Pu₃CrK₄S₈ (R-3m) by r2SCAN+rVV10 => in-plane (ab) electron effective mass 1.3 mₑ, electron effective mass m_e* along the c direction 2.7 mₑ